First-principles data

We ran GGA-PBEsol on AlTaO4 (space group Cmc2_1) (under biaxial strain of -0.75% in the (001) plane) and found that its E_strained − E_unstrained is 1.272 meV/atom and its average in-plane stress (tensile positive) is -2.279 GPa.
We ran MACE-MPA-0 (machine-learned potential) on ordered Sn0.5Ge1.5SiN4 (space group Pm) (+1.5% uniaxial strain parallel to [100]) and found that its E_strained − E_unstrained is 1.226 meV/atom and its uniaxial stress (tension positive) is 2.222 GPa.
We ran Stillinger-Weber (force field) on Cd2Zn6S6TeSe (space group Pm) (+3% biaxial strain in the (100) plane, other dimensions held) and found that its E_strained − E_unstrained is 22.44 meV/atom and its average in-plane stress (tensile positive) is 4.934 GPa.
When Zn3InAlO6 (space group R3m) (under biaxial strain of -2% in the (0001) plane) is calculated with LDA, the E_strained − E_unstrained is 8.207 meV/atom and the average in-plane stress (tensile positive) is -6.013 GPa.
We ran GGA-PBEsol on NaFeN (space group P63mc) (-1% biaxial strain in the (10-10) plane) and found that its E_strained − E_unstrained is 1.466 meV/atom and its average in-plane stress (tensile positive) is -1.829 GPa.
We ran GGA-PBEsol on BaAlSiH (space group P3m1) (under biaxial strain of -2.4% in the (0001) plane) and found that its E_strained − E_unstrained is 11.34 meV/atom and its average in-plane stress (tensile positive) is -3.854 GPa.
When In2GaP3 (space group P3m1) (-0.75% uniaxial strain along [0001]) is calculated with PET-OMat-S (machine-learned potential), the E_strained − E_unstrained is 0.542 meV/atom and the uniaxial stress (tension positive) is -0.904 GPa.
When HfMoCN (space group P3m1) ((0001) biaxial strain, ε_∥ = -3.6%, ε_⊥ = 0) is calculated with MACE-MPA-0 (machine-learned potential), the E_strained − E_unstrained is 60.56 meV/atom and the average in-plane stress (tensile positive) is -26.77 GPa.
When rocksalt PbSe (space group Fm-3m) (under biaxial strain of -2% in the (111) plane) is calculated with PET-OMAD-S (machine-learned potential), the E_strained − E_unstrained is 3.272 meV/atom and the average in-plane stress (tensile positive) is -0.944 GPa.
We ran r²SCAN on ordered Ta0.5Nb0.5As0.5P0.5 (space group Cm) (-2.4% uniaxial strain parallel to [010]) and found that its E_strained − E_unstrained is 7.092 meV/atom and its uniaxial stress (tension positive) is -5.642 GPa.
When cubic perovskite SrNbO3 (space group Pm-3m) (-1.5% uniaxial strain parallel to [110]) is calculated with r²SCAN, the E_strained − E_unstrained is 1.779 meV/atom and the uniaxial stress (tension positive) is -2.946 GPa.
We ran PET-OMAD-S (machine-learned potential) on CsSnCl2Br (space group P4/mmm) (+3% biaxial strain in the (001) plane, other dimensions held) and found that its E_strained − E_unstrained is 11.54 meV/atom and its average in-plane stress (tensile positive) is 1.615 GPa.
We ran GFN1-xTB (tight binding) on a nanosheet of WS2 (uniaxial strain ε_xx = +4.5%, x ∥ shortest lattice vector) and found that its E_strained − E_unstrained is 18.46 meV/atom and its in-plane uniaxial stress (+ tensile, − compressive) is 4.177 N/m.
When ordered Ge2.5Si0.5N4 (space group I-4) ((001) biaxial strain, ε_∥ = +1%, ε_⊥ = 0) is calculated with PET-OMat-S (machine-learned potential), the E_strained − E_unstrained is 3.010 meV/atom and the average in-plane stress (tensile positive) is 4.162 GPa.
We ran GFN1-xTB (tight binding) on ordered PbS0.25Se0.25Te0.5 (space group Pmm2) (under biaxial strain of +1.6% in the (010) plane) and found that its E_strained − E_unstrained is 9.358 meV/atom and its average in-plane stress (tensile positive) is 3.156 GPa.
We ran PET-MAD-S 1.6 (machine-learned potential) on InGaAl2P4 (space group Pm) (+4.5% shear strain between [001] and [100]) and found that its E_strained − E_unstrained is 5.133 meV/atom and its σ_shear is 1.647 GPa.
We ran SevenNet-0 (machine-learned potential) on ordered MgSn0.5Si0.5O3 (space group R3) (under biaxial strain of +3% in the (0001) plane) and found that its E_strained − E_unstrained is 22.27 meV/atom and its average in-plane stress (tensile positive) is 11.22 GPa.
We ran GFN1-xTB (tight binding) on WSSe (space group P-6m2) (under biaxial strain of +0.8% in the (0001) plane) and found that its E_strained − E_unstrained is 1.582 meV/atom and its average in-plane stress (tensile positive) is 1.725 GPa.
We ran GGA-PBEsol on Al2PSb (space group P3m1) (-3% uniaxial strain along [11-20]) and found that its E_strained − E_unstrained is 7.017 meV/atom and its uniaxial stress (tension positive) is -3.074 GPa.
When ordered Na0.5Li0.5C (space group Imm2) (under biaxial strain of +2% in the (010) plane) is calculated with GGA-PBE, the E_strained − E_unstrained is 0.976 meV/atom and the average in-plane stress (tensile positive) is 0.892 GPa.
When GeTiO4 (space group P-42_1m) ((001) biaxial strain, ε_∥ = +1.6%, ε_⊥ = 0) is calculated with rigid-ion Morse (force field), the E_strained − E_unstrained is 8.286 meV/atom and the average in-plane stress (tensile positive) is 7.939 GPa.
We ran GGA-PBEsol on Tl2CO3 (space group C2/m) (+4.5% biaxial strain in the (010) plane) and found that its E_strained − E_unstrained is 7.128 meV/atom and its average in-plane stress (tensile positive) is 1.574 GPa.
When RuAl2 (space group Fddd) (-2% uniaxial strain along [100]) is calculated with GGA-PBEsol, the E_strained − E_unstrained is 5.817 meV/atom and the uniaxial stress (tension positive) is -6.637 GPa.
When CdPO3 (space group R3) (+2.4% uniaxial strain along [0001]) is calculated with SevenNet-l3i5 (machine-learned potential), the E_strained − E_unstrained is 0.764 meV/atom and the uniaxial stress (tension positive) is 0.564 GPa.